| compound | symmetry | method | result |
|---|---|---|---|
| corundum-type Mg4Ta2O9 | - | r2SCAN+rVV10 | crystal density 6.25 g/cm^3; ΔE vs. competing phases -22 meV per atom; crystal binding energy relative to isolated atoms 6.45 eV/atom |
| tetragonal TaBe2B2 | I4/mmm | DFT (r2SCAN) | enthalpy of formation -0.4 eV/atom |